IrSe2F (space group C2/m) | DFT-r2SCAN | mean Bader charge on iridium atoms: 0.62 e | mean Bader charge on selenium atoms: 0.03 e | mean Bader charge on fluorine atoms: -0.68 e
Y2Fe5C4 (space group Fmmm) | DFT-r2SCAN | mean Bader charge on yttrium atoms: 1.60 e | mean Bader charge on iron atoms: 0.45 e | mean Bader charge on carbon atoms: -1.36 e
BaCuCr2O8 (space group P-1) | r2SCAN+U | mean Bader charge on barium atoms: 1.69 e | mean Bader charge on copper atoms: 1.37 e | mean Bader charge on chromium atoms: 2.17 e | mean Bader charge on oxygen atoms: -0.92 e
Tl3YbS3 (space group P21/m) | r2SCAN+rVV10 | mean Bader charge on thallium atoms: 0.53 e | mean Bader charge on ytterbium atoms: 1.84 e | mean Bader charge on sulfur atoms: -1.14 e
Ra2PoO (space group P4/nmm) | r2SCAN+rVV10 | mean Bader charge on radium atoms: 1.45 e | mean Bader charge on polonium atoms: -1.40 e | mean Bader charge on oxygen atoms: -1.51 e
ordered Mg0.25Hg0.25Zn0.5Se (space group I-42m) | r2SCAN+rVV10 | mean Bader charge on magnesium atoms: 1.64 e | mean Bader charge on mercury atoms: 0.42 e | mean Bader charge on zinc atoms: 0.84 e | mean Bader charge on selenium atoms: -0.94 e
V4CNS2 (space group P-3m1) | DFT-r2SCAN | mean Bader charge on vanadium atoms: 1.45 e | mean Bader charge on carbon atoms: -1.76 e | mean Bader charge on nitrogen atoms: -1.73 e | mean Bader charge on sulfur atoms: -1.15 e
Fe4Pd3Pt2 (space group C2/m) | DFT-r2SCAN | mean Bader charge on iron atoms: 0.71 e | mean Bader charge on palladium atoms: -0.38 e | mean Bader charge on platinum atoms: -0.85 e
InNbB2O6 (space group Pmn21) | DFT-r2SCAN | mean Bader charge on indium atoms: 0.88 e | mean Bader charge on niobium atoms: 2.93 e | mean Bader charge on boron atoms: 2.43 e | mean Bader charge on oxygen atoms: -1.44 e
Ca3Au (space group P21/m) | DFT-r2SCAN | mean Bader charge on calcium atoms: 0.89 e | mean Bader charge on gold atoms: -2.68 e
Cr2Pd4Cu3 (space group C2/m) | DFT-r2SCAN | mean Bader charge on chromium atoms: 0.94 e | mean Bader charge on palladium atoms: -0.50 e | mean Bader charge on copper atoms: 0.04 e
RbTl2UBr8 (space group P2/m) | r2SCAN+rVV10 | mean Bader charge on rubidium atoms: 0.87 e | mean Bader charge on thallium atoms: 0.68 e | mean Bader charge on uranium atoms: 2.25 e | mean Bader charge on bromine atoms: -0.56 e
ZrAl8C7 (space group R-3m) | DFT-r2SCAN | mean Bader charge on zirconium atoms: 2.08 e | mean Bader charge on aluminum atoms: 2.37 e | mean Bader charge on carbon atoms: -3.00 e
Ba3(BO3)2 (space group R-3c) | DFT-r2SCAN | mean Bader charge on barium atoms: 1.60 e | mean Bader charge on boron atoms: 2.39 e | mean Bader charge on oxygen atoms: -1.60 e
Pd9Al2Sn (space group P4/mmm) | DFT-r2SCAN | mean Bader charge on palladium atoms: -0.48 e | mean Bader charge on aluminum atoms: 1.74 e | mean Bader charge on tin atoms: 0.87 e
LaPtZn (space group P-6m2) | DFT-r2SCAN | mean Bader charge on lanthanum atoms: 1.57 e | mean Bader charge on platinum atoms: -1.49 e | mean Bader charge on zinc atoms: -0.09 e
Ni5ZnGa2 (space group I4/mmm) | DFT-r2SCAN | mean Bader charge on nickel atoms: -0.21 e | mean Bader charge on zinc atoms: 0.28 e | mean Bader charge on gallium atoms: 0.38 e
Pd3Pt3B2 (space group Cmcm) | DFT-r2SCAN | mean Bader charge on palladium atoms: 0.01 e | mean Bader charge on platinum atoms: -0.32 e | mean Bader charge on boron atoms: 0.47 e
Sr2Bi2S5 (space group P-3m1) | r2SCAN+rVV10 | mean Bader charge on strontium atoms: 1.51 e | mean Bader charge on bismuth atoms: 1.35 e | mean Bader charge on sulfur atoms: -1.14 e
Ag2Mg(CO3)2 (space group C2/m) | DFT-r2SCAN | mean Bader charge on silver atoms: 0.73 e | mean Bader charge on magnesium atoms: 1.79 e | mean Bader charge on carbon atoms: 2.37 e | mean Bader charge on oxygen atoms: -1.33 e
KSrCdBr5 (space group C2/c) | r2SCAN+rVV10 | mean Bader charge on potassium atoms: 0.87 e | mean Bader charge on strontium atoms: 1.59 e | mean Bader charge on cadmium atoms: 1.04 e | mean Bader charge on bromine atoms: -0.70 e
YHf2Ga4 (space group I4/mmm) | DFT-r2SCAN | mean Bader charge on yttrium atoms: 1.60 e | mean Bader charge on hafnium atoms: 1.04 e | mean Bader charge on gallium atoms: -0.92 e
ScCu2Zn5 (space group Immm) | DFT-r2SCAN | mean Bader charge on scandium atoms: 1.52 e | mean Bader charge on copper atoms: -0.58 e | mean Bader charge on zinc atoms: -0.07 e
YAg2Au4Al (space group R-3m) | DFT-r2SCAN | mean Bader charge on yttrium atoms: 1.84 e | mean Bader charge on silver atoms: 0.03 e | mean Bader charge on gold atoms: -0.92 e | mean Bader charge on aluminum atoms: 1.76 e
Fr2SnCl4 (space group I4/mmm) | r2SCAN+rVV10 | mean Bader charge on francium atoms: 0.89 e | mean Bader charge on tin atoms: 1.32 e | mean Bader charge on chlorine atoms: -0.77 e
MgPd6In5 (space group Cmmm) | DFT-r2SCAN | mean Bader charge on magnesium atoms: 1.61 e | mean Bader charge on palladium atoms: -0.75 e | mean Bader charge on indium atoms: 0.58 e
Na2YCuF8 (space group P-1) | DFT-r2SCAN | mean Bader charge on sodium atoms: 0.91 e | mean Bader charge on yttrium atoms: 2.40 e | mean Bader charge on copper atoms: 1.59 e | mean Bader charge on fluorine atoms: -0.73 e
NbRhP (space group Pnma) | DFT-r2SCAN | mean Bader charge on niobium atoms: 1.29 e | mean Bader charge on rhodium atoms: -0.49 e | mean Bader charge on phosphorus atoms: -0.81 e
NaPb2PuBr8 (space group P-1) | r2SCAN+U | mean Bader charge on sodium atoms: 0.89 e | mean Bader charge on lead atoms: 1.24 e | mean Bader charge on plutonium atoms: 1.97 e | mean Bader charge on bromine atoms: -0.67 e
Hf2ZrCu (space group P4/mmm) | DFT-r2SCAN | mean Bader charge on hafnium atoms: 0.40 e | mean Bader charge on zirconium atoms: 0.49 e | mean Bader charge on copper atoms: -1.29 e
CaYPdAg (space group F-43m) | DFT-r2SCAN | mean Bader charge on calcium atoms: 1.32 e | mean Bader charge on yttrium atoms: 1.62 e | mean Bader charge on palladium atoms: -1.67 e | mean Bader charge on silver atoms: -1.27 e
Sr2Pd3Si2 (space group C2/m) | DFT-r2SCAN | mean Bader charge on strontium atoms: 1.36 e | mean Bader charge on palladium atoms: -0.84 e | mean Bader charge on silicon atoms: -0.10 e